{"formula": "alpha-aluminium oxide", "sg": "R-3c", "case": "substitutional vanadium on the Al site, q = +2", "xc": "DFT (PBEsol)", "on-site force constant of V along the softest direction [eV/Å²]": 26.8, "middle eigenvalue of the on-site force-constant matrix of V [eV/Å²]": 33.4, "on-site force constant of V along the stiffest direction [eV/Å²]": 33.4}